Within r2SCAN+rVV10, Mn_4 on clean TaC(100) (lowest-energy flat-lying configuration) is found to have a min. d(Mn–Mn), intracluster of 2.74 Å, a nearest-neighbor distance to a surface C atom of 2.04 Å, a total Bader charge of the cluster of 1.09 e, a net Hirshfeld spin moment of the cluster of 0.0 μB and an E_adh (vs. isolated cluster at its as-adsorbed geometry, positive if bound) of 8.94 eV. Within r2SCAN+rVV10, a 4-atom Mn cluster on bare GaAs(110) (lowest heaped or upright form) (remark: may include a change of the surface itself; an atom lies within the surface; its magnetic state differs between methods) is found to have a min. d(Mn–Mn), intracluster of 2.66 Å, a nearest-neighbor distance to a surface As atom of 2.53 Å, a total Bader charge of the cluster of 2.48 e, a net Hirshfeld spin moment of the cluster of 16.8 μB and an E_adh (vs. isolated cluster at its as-adsorbed geometry, positive if bound) of 6.52 eV. Within r2SCAN+rVV10, Mn_5 on clean TiC(100) (lowest in energy among the heaped or upright isomers) is found to have a min. d(Mn–Mn), intracluster of 2.59 Å, a nearest-neighbor distance to a surface C atom of 1.95 Å, a total Bader charge of the cluster of 1.17 e, a net Hirshfeld spin moment of the cluster of 5.0 μB and an E_adh (vs. isolated cluster at its as-adsorbed geometry, positive if bound) of 8.60 eV.